{"compound": "SrAg2CoF8", "space_group": "No. 1", "method": "r2SCAN+U", "shear modulus [GPa]": 18.5, "Young's modulus E [GPa]": 50.4, "Poisson coefficient": 0.36, "density [g/cc]": 5.18, "bulk modulus B [GPa]": 59.9, "universal elastic anisotropy index": 4.6}
{"compound": "Mg4Au2In5", "space_group": "No. 10", "method": "DFT (r2SCAN)", "CIELAB lightness": 93, "CIELAB a*": 1, "colour coordinate b*": 1, "CIELAB chroma": 2}
{"compound": "Th6Mg23", "space_group": "No. 225", "method": "DFT (r2SCAN)", "reflectance at 450 nm [%]": 69, "reflectance at 550 nm [%]": 77, "reflectance at 633 nm [%]": 77, "reflectance at 650 nm [%]": 78}
{"compound": "PdAgZn4", "space_group": "No. 12", "method": "DFT (r2SCAN)", "reflectance at 450 nm [%]": 54, "reflectance at 550 nm [%]": 70, "reflectance at 633 nm [%]": 77, "reflectance at 650 nm [%]": 78}
{"compound": "Sr3Zn2Bi4", "space_group": "No. 12", "method": "r2SCAN+rVV10", "average QTAIM charge of Sr [e]": 1.38, "average QTAIM charge of Zn [e]": 0.09, "average QTAIM charge of Bi [e]": -1.08}
{"compound": "Ta4VGe3", "space_group": "No. 140", "method": "DFT (r2SCAN)", "magnitude of C_Q(V) [MHz]": 6.34, "highest ν_NQR(V) [MHz]": 1.36}
{"compound": "TiMoNi6", "space_group": "No. 25", "method": "DFT (r2SCAN)", "volume-normalized absorption cross section of a small nanosphere in water (400–700 nm) [μm²/μm³]": 7.8, "volume-normalized absorption cross section of a small nanosphere in water (700–1350 nm) [μm²/μm³]": 3.0}
{"compound": "Sc2IrZn", "space_group": "Fm-3m", "method": "DFT (r2SCAN)", "occupation n_3d per Sc atom": 2.0, "Sc 3d-band center vs. E_F (occupied states) [eV]": -2.27, "occupation n_5d per Ir atom": 8.1, "Ir 5d-band center vs. E_F (occupied states) [eV]": -2.88, "occupation n_3d per Zn atom": 9.9, "Zn 3d-band center vs. E_F (occupied states) [eV]": -7.50}
{"compound": "rubidium dichromate", "space_group": "No. 14", "method": "r2SCAN shifted to the HSE06 gap", "refractive index at 589 nm in a direction 56° from the a axis": 1.86, "refractive index n_b at 589 nm": 1.91, "index of refraction at 589 nm for light polarized 30° from the c-axis": 1.97, "observed": "Rb2Cr2O7 (phase not stated): refractive index 1.74 (at 589 nm, middle principal value)"}
{"compound": "Ba3Au4In4", "space_group": "I-43m", "method": "DFT (r2SCAN)", "shortest Au–In bond length [angstrom]": 2.68, "shortest Ba–Au bond length [angstrom]": 3.54}
{"compound": "IrPt7", "space_group": "No. 225", "method": "DFT (r2SCAN)", "ε_1 at 633 nm": -26, "imaginary part of the dielectric function at 633 nm": 23}
{"compound": "YbRh2Ge2", "space_group": "No. 139", "method": "DFT (r2SCAN)", "CIELAB lightness": 76, "CIELAB a*": 2, "colour coordinate b*": 7, "CIELAB chroma": 8}